DFT results

1. NiPd2B (nickel palladium boride) in Pmma: r2SCAN reflectance at 450 nm 54 %, reflectance at 550 nm 61 %, reflectance at 633 nm 61 %, reflectance at 650 nm 62 %
2. Hf2TiNi4As4 in Pm: r2SCAN principal EFG component V_zz at the Ti site -1.80 ×10²¹ V/m², EFG asymmetry parameter η at the Ti site 0.86, magnitude of the Ti quadrupole coupling constant 10.8 MHz, maximum titanium nuclear quadrupole resonance (NQR) frequency 2.12 MHz
3. Sc4Pt3Cu intermetallic in Pm: r2SCAN interband imaginary permittivity ε″ at 3 eV 12, interband imaginary permittivity ε″ at 5 eV 9.8
4. TiRh3 intermetallic in P63/mmc: r2SCAN CIELAB lightness L* 85, CIELAB a* (+ red, − green) -2, CIELAB b* -4, C* (CIELAB color) 4